1. UNiIr2 (P4/mmm): DFT (r2SCAN) ΔHf -0.54 eV atom⁻¹